Simulation summary

coincidence interface of Mo(110) with two sheets of graphene, near-coincidence match of 16:22 surface cells, in-plane rotation 6.2°, misfit accommodated by straining graphene -0.1% and -2.6% by r²SCAN+rVV10 (remark: not checked against measurements; an idealized interface; a lower structure may exist; its electronic or magnetic state is unsure) → work of cleaving inside the Mo, leaving its interfacial layer attached 6.68 J/m²
coincidence interface of Mo(110) with Ti-terminated TiN(111), 14:13 heterointerface supercell, azimuthal angle 0.8°, misfit strain of 0.2% and -2.7% accommodated in TiN by PBEsol (remark: not checked against measurements; an idealized interface) → work of cleaving inside the Mo, leaving its interfacial layer attached 6.28 J/m²
coincidence interface of Mo(110) with β-Si3N4(0001), 15:2 heterointerface supercell, azimuthal angle 19.5°, misfit strain of 3.6% and 1.5% accommodated in Si3N4 by RPBE (remark: not checked against measurements; an idealized interface; the partner is strained, as a thick film wouldn't be; a lower structure may exist) → work of cleaving inside the Mo, leaving its interfacial layer attached 5.11 J/m²